A surface Hf atom (bonded to 4 F and 4 O; 2.2 Å below the adsorbate-free surface's top heavy atom) beside intact adsorbed EtSH on monoclinic HfO2 (-111) surface after fluorination (18.3 × 10¹⁴ F atoms/cm²) (at a coverage of 0.76/nm²) was studied in PBEsol ΔSCF on r2SCAN+rVV10 geometries (remark: its lab check passed, but had no case like this; the surface is metastable, as it has a lower form; a bond of the surface opens; less sure for a transition metal in a compound), where its EB(Hf 4f7/2) − EB(substrate Hf 4f7/2) equals 0.91 eV.
Within r2SCAN ΔSCF on r2SCAN+rVV10 geometries, a surface Ru atom (bonded to H and 9 Ru; level with the adsorbate-free surface's top heavy atom) beside the adsorbed product of the step SiMe3* → SiMe2* + Me* (earlier: SiMe3(NMe2) dissociates at its bond to NMe2) on adsorbate-free Ru(0001) (at a coverage of 0.99/nm²) (remark: its lab check passed, but had no case like this; the product may have lower forms) is found to have a Ru 3d5/2 core-level binding energy relative to EF (calibrated against one experimental peak) of 279.61 eV, an EB(Ru 3d5/2) − EB(substrate Ru 3d5/2) of -0.39 eV, an initial-state term of ΔEB(Ru 3d5/2) relative to the substrate line of -0.33 eV and a final-state contribution to the Ru 3d5/2 core-level shift relative to the substrate peak of -0.06 eV.